Computed values

Sr2MnOS3 in #1 | r²SCAN | E_compound − E_competing phases: 53 meV atom⁻¹
CuAgC in #147 | r²SCAN | E_compound − E_competing phases: 53 meV atom⁻¹
Cu4TaO4 in #1 | r²SCAN | E_compound − E_competing phases: 47 meV atom⁻¹
Ag3(HSeO4)(SeO4) in #1 | r²SCAN | E_compound − E_competing phases: 21 meV atom⁻¹
BiIrO3 in #227 | r2SCAN+rVV10 | E_compound − E_competing phases: 109 meV atom⁻¹ | Fermi-level density of states: 0.46 per eV per atom
SrBiNbO5 in #14 | r²SCAN | E_compound − E_competing phases: 8 meV atom⁻¹
SrNi2C2 in #6 | r²SCAN | E_compound − E_competing phases: 49 meV atom⁻¹ | Fermi-level density of states: 0.27 per eV per atom
Ca2La3Ge5 in #63 | r²SCAN | E_compound − E_competing phases: 41 meV atom⁻¹ | Fermi-level density of states: 0.54 per eV per atom
SrCuO2 in #191 | r2SCAN+U | E_compound − E_competing phases: 332 meV atom⁻¹
TiCu3Au2 in P4/mmm | r²SCAN | E_compound − E_competing phases: 71 meV atom⁻¹ | Fermi-level density of states: 0.42 per eV per atom
Ge2ReO6 in #162 | r²SCAN | E_compound − E_competing phases: 110 meV atom⁻¹
Cu8Al4CrGeO14 in Cm | r2SCAN+U | E_compound − E_competing phases: 21 meV atom⁻¹
Co6NiPt in Fm-3m | r²SCAN | E_compound − E_competing phases: 49 meV atom⁻¹ | Fermi-level density of states: 0.69 per eV per atom
NiBSb2 in P-4m2 | r2SCAN+rVV10 | E_compound − E_competing phases: 104 meV atom⁻¹ | atomisation energy per atom: 4.25 eV per atom
Zn2V2O7 in #2 | r²SCAN | E_compound − E_competing phases: 43 meV atom⁻¹
CaMgCoSnS4 in #6 | r²SCAN | E_compound − E_competing phases: 57 meV atom⁻¹ | atomisation energy per atom: 4.18 eV per atom
InAl3Bi4 in P-43m | r2SCAN+rVV10 (remark: with spin-orbit coupling) | E_compound − E_competing phases: 54 meV atom⁻¹
Zr2SnO6 in P21/c | r2SCAN+rVV10 | E_compound − E_competing phases: 45 meV atom⁻¹ | atomisation energy per atom: 6.75 eV per atom
ordered Ba0.6Ca0.4O in #143 | r²SCAN | E_compound − E_competing phases: 56 meV atom⁻¹
Ba3Pb4Ge2 in #164 | r²SCAN (remark: with spin-orbit coupling) | E_compound − E_competing phases: 54 meV atom⁻¹
La2In3N5 in #36 | r²SCAN | E_compound − E_competing phases: 25 meV atom⁻¹
Sn2VO4 in #135 | r²SCAN (remark: with spin-orbit coupling) | E_compound − E_competing phases: 52 meV atom⁻¹
Al3CO2 in #143 | r2SCAN+rVV10 | E_compound − E_competing phases: 128 meV atom⁻¹ | Fermi-level density of states: 0.05 per eV per atom
RhGa3P2 in #8 | r2SCAN+rVV10 | E_compound − E_competing phases: 64 meV atom⁻¹ | atomisation energy per atom: 4.20 eV per atom | Fermi-level density of states: 0.12 per eV per atom